Computed values

r2SCAN+rVV10 run on teschemacherite (NH4HCO3) finished: energy separation between the two highest valence bands = 0.00 eV